{"formula": "tin dibromide", "sg": "Pnma", "xc": "rev-vdW-DF2", "magnetic moment [μB per atom]": 0.00}
{"formula": "Pb3Sb2Se5Br2", "sg": "P-3m1", "xc": "HSE06+D3", "magnetic moment [μB per atom]": 0.00}
{"formula": "MgSeI6", "sg": "P312", "xc": "optB86b-vdW", "magnetic moment [μB per atom]": 0.00}
{"formula": "CsTi2Sb2H", "sg": "P4/mmm", "xc": "r²SCAN+rVV10", "magnetic moment [μB per atom]": 0.00}
{"formula": "Sn4Cu4Nd3", "sg": "Immm", "xc": "DFT-r2SCAN", "remark": "4f moments left out", "magnetic moment [μB per atom]": 0.00}
{"formula": "L10 RhTi", "xc": "DFT-PBE", "magnetic moment [μB per atom]": 0.00}
{"formula": "In2YNa3O6", "sg": "C2/m", "xc": "DFT-HSE06", "magnetic moment [μB per atom]": 0.00}
{"formula": "BaAcTe2", "sg": "R-3m", "xc": "r²SCAN+rVV10", "magnetic moment [μB per atom]": 0.00}